At the r2SCAN level, TaCrCo (space group Amm2, #38) shows a mean Bader charge (Ta) of 0.82 e, a mean Bader charge (Cr) of -0.05 e and a mean Bader charge (Co) of -0.77 e.

According to r2SCAN, CaPd2Ga3 (space group P6/mmm, #191) has a mean Bader charge (Ca) of 1.42 e, a mean Bader charge (Pd) of -0.87 e and a mean Bader charge (Ga) of 0.11 e.

At the r2SCAN level, AgZn2Al (space group R-3m, #166) shows a mean Bader charge (Ag) of -0.19 e, a mean Bader charge (Zn) of -0.20 e and a mean Bader charge (Al) of 0.60 e.

According to r2SCAN, Hf6ZnAl2 (space group P-62m) has a mean Bader charge (Hf) of 0.71 e, a mean Bader charge (Zn) of -1.74 e and a mean Bader charge (Al) of -1.27 e.

According to r2SCAN, WMnPt4 (space group P4/mmm, #123) has a mean Bader charge (W) of 1.05 e, a mean Bader charge (Mn) of 0.99 e and a mean Bader charge (Pt) of -0.51 e.

At the r2SCAN level, MgMn2Pd5 (space group I4/mmm, #139) shows a mean Bader charge (Mg) of 1.61 e, a mean Bader charge (Mn) of 0.83 e and a mean Bader charge (Pd) of -0.66 e.

At the r2SCAN level, Mg2TiGa (space group P4/mmm) shows a mean Bader charge (Ga) of -2.39 e.

According to r2SCAN, ZrPt7Si2 (space group I4/mmm, #139) has a mean Bader charge (Zr) of 1.98 e, a mean Bader charge (Pt) of -0.73 e and a mean Bader charge (Si) of 1.57 e.